Calculated properties

With DFT (PBEsol), we obtain for diffusion of the pair of substitutional P and a vacancy on Si sites along the coincidence interface of tetragonal MoSi2(110) with Si-terminated 3C-SiC(111) (periodic interface cell with 4:9 surface cells, 0.1° between the lattices, SiC strain -2% × -2.3%) (remark: the same calculation in r2SCAN missed its lab check; an idealized interface) a segregation energy from the same defect in bulk MoSi2 (negative if bound) of -0.66 eV.